Task: estimate the rev-vdW-DF2 on r2SCAN+rVV10 geometries result for one Ar atom in amorphous SiO2 of ordinary density, built by bond switching (remark: the same calculation in r2SCAN+rVV10 missed its lab check on average over such films; the glass is a bond-switching model).
Answer: barrier to permeation (highest point of the easiest path through the glass, relative to the free gas, median over 5 cells) 1.04 eV and barrier to diffusion (highest point of the easiest path through the glass, relative to the lowest site, median over 5 cells) 1.15 eV

Q: What does PBE0-D3(BJ) on r2SCAN+rVV10 geometries give for one HCl molecule in organosilicate glass (SiCOH) with two methyl groups to three Si (modelled as Si27C18O45H54) (at one cell's bottleneck, centred 1.82 Å from the nearest atom of the undisturbed glass, closest contact H to H 2.24 Å) (remark: not checked against measurements; the glass is a bond-switching model; a lower path may be missing)?
A: The barrier to permeation (highest point of the easiest path through the glass, relative to the free gas) is 0.05 eV and the barrier to diffusion (highest point of the easiest path through the glass, relative to the lowest site) is 0.48 eV.